Simulation summary

| Compound | Symmetry | Case | Functional | E_sol(Hf) [eV] | Heat of solution of hafnium at its solubility limit [eV] | Change in crystal volume on incorporating a single hafnium impurity [Å³] |
|---|---|---|---|---|---|---|
| tetragonal CoIr3 | I4/mmm | isolated Hf impurity | r2SCAN | -2.22 | 1.17 | 8.4 |
| Co3Ir | Pm-3m | dilute Hf solute | r2SCAN | -1.23 | 2.16 | 8.1 |
| monoclinic TiNb5C6 | C2/m | isolated Hf impurity | r2SCAN | -2.15 | 0.08 | 2.2 |
| cubic CoNi3Si8 | Pm-3m | isolated Hf impurity | r2SCAN | 0.32 | 2.20 | 12.6 |